* substitutional Cl at the O site in a-InGaZnO with In:Ga:Zn = 2:2:1, 4-fold O site, pre-defect In–O distances 2.21/2.23/2.29/2.44 Å: r²SCAN (remark: a learned potential made the glass; not checked against measurements; one site in one model; in a larger cell the conduction band may take its electrons) transition level below conduction band (+1/-1) -0.84 eV
* shorted capacitor of polar (Pca21) Hf0.5Zr0.5O2 (001) on W(110) and under Mo(110), 8 cation planes thick, ordered alloy, bcc W and bcc Mo strained to fit the film, abrupt single-domain model, polarization counted from cubic fluorite, at the top electrode: r2SCAN+rVV10 (remark: this method missed its lab check; sensitive to the k-mesh; includes any change in the interface's bonding) change in the electron barrier on polarization switching (pointing away from the electrode minus toward it) 0.25 eV, change in the electron barrier on polarization switching (pointing away from the electrode minus toward it, scaled to a thick film) 0.25 eV, effective screening length 0.020 Å
* Si(001)-2×1 with adsorbed H on all spectator sites, band of the Si-C stretch of CH3 bonded to Si (mixed with the wag of SiH2 bonded to C and Ge; one mode per cell) at the reacting site after the step SiH3CH3(g) → SiH2CH3* + H* (at the two atoms of one dimer (bare Ge and bare Ge)), simulation cell of 2.4 nm²: PBEsol (remark: not checked against measurements; the product may have lower forms; rough, from few k-points) infrared intensity (per cell, summed over both in-plane directions) 39 km/mol
* a free-standing (111) film of 5 cation layers cut from monoclinic (P21/c) Hf0.5Zr0.5O2, Hf and Zr in alternate planes, with 5 H2O taken up on each face per 49 Å² cell: LDA on r2SCAN+rVV10 geometries (remark: not checked against measurements) energy relative to the bulk monoclinic (P21/c) phase and free H2O at 0 K -291.1 meV per cation
* zinc-blende indium monoarsenide, gallium on the indium site (Ga_In), at the chemical-potential limit giving the lowest formation energy, Δμ(Ga) = -0.88 eV, Δμ(In) = -0.72 eV (elemental references): r2SCAN+rVV10 with HSE06 band edges (remark: not checked against measurements) formation energy with Fermi level at valence band top (charge 0) 0.14 eV, formation energy with Fermi level in mid gap 0.14 eV
* BaNiO3-type barium titanium selenide, r2SCAN-optimized geometry: HSE06 + Boltzmann transport with a constant relaxation time (remark: the same calculation in r2SCAN missed its lab check on Hall coefficients for a constant mean free path; without dispersion, so weakly bound layers or chains may lie too far apart; its Fermi surface is small, so slight doping could change this greatly; this method found a gap on its coarse mesh, which may be false; so anisotropic that a polycrystal's value can lie far from the mean) ordinary weak-field Hall coefficient at 295 K (negative if electron-like) (field along a) -134 ×10⁻¹⁰ m³/C, ordinary weak-field Hall coefficient at 295 K (negative if electron-like) (field along c) 74.5 ×10⁻¹⁰ m³/C, ordinary weak-field Hall coefficient at 295 K (negative if electron-like) (averaged over directions) -64.3 ×10⁻¹⁰ m³/C
* gas-phase reaction NbEt5 → NbHEt4 + C2H4: ωB97M-V//PBE0-D3(BJ) (remark: not checked against measurements) reaction enthalpy at 298 K 99.6 kJ/mol, Gibbs energy of reaction at 298 K and 1 bar 49 kJ/mol, Gibbs energy of reaction at 500 K and 1 bar 14 kJ/mol, Gibbs energy of reaction at 700 K and 1 bar -19 kJ/mol
* reaction HCl* + O* → OH* + Cl* on Ni/Si-terminated NiSi(010) (axes b < a < c): rev-vdW-DF2 (remark: this method missed its lab check; the top lies below the separated reactants or products) activation barrier from the separately adsorbed reactants -0.03 eV
* trifluoroacetylacetone (enol) adsorbed on bare Ir(111), coverage 0.98 per nm², intact: rev-vdW-DF2 shortest bond from adsorbate C to surface Ir 2.13 Å
* clean GaP (110), reaction Mg (adatom) + Ga (top layer) → Mg (top layer) + Ga (adatom) (an adatom's exchange into the top layer), surface supercell of 1.25 nm²: HSE06-D3(BJ)//r2SCAN+rVV10 (remark: not checked against measurements) activation barrier 1.31 eV, reverse barrier (from an intermediate) 1.26 eV
* hydroxylated monoclinic HfO2(-111), with 2.3 terminal OH and 2.3 bridging OH per nm², band of the skeletal bend at Hf bonded to F and six O (mixed with the Hf-O stretch of OH bonded to two Hf; skeletal bend at OH bonded to two Hf; the 4th highest in wavenumber of 4 such; one mode per cell) at the reacting site after the step O-H* + WF6 → O-WF5* + HF, 1.3 nm² cell: PBEsol (remark: such values missed their lab check in r2SCAN+rVV10; the product may have lower forms; less sure, as it couples to atoms that were held) harmonic wavenumber 434 cm-1
* gas-phase reaction Si(CH3)2(N(CH3)2)2 + B(OH)(OSiH3)2 → Si(CH3)2(N(CH3)2)(OB(OSiH3)2) + HN(CH3)2, second reactant: a molecular model of boron's hydroxyl; surface modeled: silica: ωB97X-D3(BJ) Si-O distance (new bond in the first product) 1.68 Å, Si-O Mayer bond order (new bond in the first product) 1.00, Hirshfeld charge on the Si at the reaction site in the first product 0.47 e, H-N distance (new bond in the second product) 1.01 Å, H-N Mayer bond order (new bond in the second product) 0.98